With r²SCAN+U+rVV10, we obtain for monoclinic Rb3Mn2Cl9 (C2/c) a principal component of the electric field gradient at the manganese site of -4.52 ×10²¹ V/m², an EFG asymmetry (Mn) of 0.44, a magnitude of the Mn quadrupole coupling constant of 36.0 MHz and a position of the highest-frequency peak in the manganese NQR spectrum of 10.4 MHz.

With r²SCAN, we obtain for tetragonal Mg4NbRh5 (P4/mmm) a Nb 4d orbital occupancy per atom of 4.0, a normalized first moment of the occupied Nb 4d projected density of states about EF of -3.67 eV, a Rh 4d orbital occupancy per atom of 8.7 and a normalized first moment of the occupied Rh 4d projected density of states about EF of -2.29 eV.

With HSE06, we obtain for Ca3Cu2O5 (Immm) a theoretical Eg^dir of 3.49 eV.

Calculations on rhombohedral SrGeF6 (R-3) with r²SCAN yield an in-plane electron effective mass m*ab of 0.65 m_e and an electron m* (∥ c) of 0.63 m_e.

With r²SCAN, we obtain for hexagonal MgAu2Ga (P63/mmc) a λ_dip (reflectance) of 410 nm and a reflectance R(λ_dip) of 49 %.

With r²SCAN shifted to the HSE06 gap, we obtain for triclinic Li2AgHgF6 (P1) a direct absorption onset at α = 1 μm⁻¹ of 2.92 eV, a theoretical absorption threshold measured from the band-gap energy of 0.08 eV, a direct absorption onset at α = 10 μm⁻¹ of 2.96 eV, an optical absorption coefficient for vertical transitions at a wavelength of 589 nm of 0.00 per μm and a limiting efficiency of a 0.5-micrometre-thick solar cell based on the direct absorption spectrum of 4.0 %.

Calculations on Ti3TaCo4 (R-3m) with r²SCAN yield a ⟨V_Bader⟩(Ti) of 9.9 Å^3, a ⟨V_Bader⟩(Ta) of 15.2 Å^3 and a ⟨V_Bader⟩(Co) of 16.1 Å^3.

With r²SCAN, we obtain for monoclinic BaAu11Sn (C2/m) a formation energy from the elements of -0.2 eV per atom.

With r²SCAN, we obtain for cubic Y2ZnAl (Fm-3m) an interband imaginary permittivity ε″ at 0.5 eV of 30, an interband imaginary permittivity ε″ at 0.75 eV of 6.9, an interband imaginary permittivity ε″ at 1 eV of 7.1, an interband imaginary permittivity ε″ at 1.25 eV of 28, an interband imaginary permittivity ε″ at 1.5 eV of 32 and an interband imaginary permittivity ε″ at 2 eV of 25.

Calculations on tetragonal YCu8Ga4 (I4/mmm) with r²SCAN yield a real part of the dielectric function at 633 nm of -11 and an Im(ε) at 633 nm of 16.

Calculations on Ba6RhIr (C2/m) with r²SCAN+rVV10 yield an elastic constant C46 of -0.6 GPa.

Calculations on orthorhombic CuSnSbS4 (Imma) with r²SCAN yield a principal component of the electric field gradient at the antimony site of -2.91 ×10²¹ V/m², an EFG asymmetry (Sb) of 0.31, a magnitude of the Sb quadrupole coupling constant of 38.3 MHz and a position of the highest-frequency peak in the antimony NQR spectrum of 11.3 MHz.